Simulation summary

PbSi3C3Sn (#156), two-dimensional structure, 1 monolayer; DFT (r2SCAN) (remark: doubtful: the k-mesh, or the interpolation on it, may be too coarse); density of states within about 0.2 eV of the Fermi energy 0.199 states/eV per atom